CdLuKTe₃ (space group Cmcm), Hᵢ center; the study of a defect (r2SCAN+rVV10, against HSE06's band edges); E_form (mid-gap Fermi level, growth conditions favoring the defect): 1.79 eV; E_f(H_i⁺, EF = E_VBM): 1.12 eV
PbTiO3 (space group R3m), Tl on Pb's site; the study of a defect (r2SCAN, against HSE06's band edges, with one trapped carrier's self-interaction removed); E_form (mid-gap Fermi level, growth conditions favoring the defect): 0.24 eV; defect emission peak energy: 1.95 eV; classical carrier capture barrier ΔEb: 1.40 eV
LaNaSiSe₄ (space group P2₁), Hᵢ center; the study of a defect (r2SCAN+rVV10, against HSE06's band edges); E_form (mid-gap Fermi level, growth conditions favoring the defect): 1.80 eV; E_f(H_i⁺, EF = E_VBM): 0.28 eV
Hg2Ta2O7 (space group Fd-3m), Ti on Ta's site; the study of a defect (r2SCAN, against HSE06's band edges); E_form (mid-gap Fermi level, growth conditions favoring the defect): 1.78 eV
InNaS₂ (space group R3̄m), Hᵢ center; the study of a defect (r2SCAN, against HSE06's band edges); E_form (mid-gap Fermi level, growth conditions favoring the defect): 1.26 eV
Ba₅Te₂O₁₁ (space group Immm), Hᵢ center; the study of a defect (r2SCAN+rVV10, against HSE06's band edges, with one trapped carrier's self-interaction removed); E_form (mid-gap Fermi level, growth conditions favoring the defect): 0.28 eV
cesium tetrachloropalladate(II) (space group P4/mmm), Hᵢ center; the study of a defect (r2SCAN+rVV10, against HSE06's band edges); E_form (mid-gap Fermi level, growth conditions favoring the defect): 1.50 eV
Ga₂Zn₂S₅ (space group P4̄), P_S center; the study of a defect (r2SCAN+rVV10, against HSE06's band edges, with one trapped carrier's self-interaction removed); E_form (mid-gap Fermi level, growth conditions favoring the defect): -0.04 eV
Li3YI6 (space group C2/m), Te on I's site; the study of a defect (r2SCAN+rVV10, against HSE06's band edges); E_form (mid-gap Fermi level, growth conditions favoring the defect): 1.02 eV; hν_max of the emission band: 1.72 eV; classical carrier capture barrier ΔEb: 0.99 eV
Sr₂TeF₂ (space group I4/mmm), Vac_F center; the study of a defect (r2SCAN+rVV10, against HSE06's band edges); E_form (mid-gap Fermi level, growth conditions favoring the defect): 0.47 eV
cesium tin triiodide (space group Cmcm), Hᵢ center; the study of a defect (r2SCAN+rVV10, against HSE06's band edges); E_form (mid-gap Fermi level, growth conditions favoring the defect): 1.70 eV
Na2O2 (space group P63/mmc), interstitial H; the study of a defect (r2SCAN, against HSE06's band edges); E_form (mid-gap Fermi level, growth conditions favoring the defect): 0.21 eV
β-RhLiO₂, Hᵢ center; the study of a defect (r2SCAN, against HSE06's band edges); E_form (mid-gap Fermi level, growth conditions favoring the defect): 1.66 eV; E_f(H_i⁺, EF = E_VBM): -0.18 eV
Li2HfBr6 (space group R-3), Se on Br's site; the study of a defect (r2SCAN+rVV10, against HSE06's band edges); E_form (mid-gap Fermi level, growth conditions favoring the defect): 1.23 eV; hν_max of the emission band: 1.60 eV; classical carrier capture barrier ΔEb: 0.67 eV
Al3As2P (space group Cmc21), interstitial H; the study of a defect (r2SCAN, against HSE06's band edges); E_form (mid-gap Fermi level, growth conditions favoring the defect): 1.84 eV
Sn₂TlBr₅ (space group I4/mcm), In_Sn center; the study of a defect (r2SCAN+rVV10, against HSE06's band edges); E_form (mid-gap Fermi level, growth conditions favoring the defect): 0.37 eV; hν_max of the emission band: 0.49 eV